Computed values

SSb$_{4}$Se$_{3}$Te$_{2}$ in #160 by HSE06+D3(BJ) → calculated band gap 0.7 eV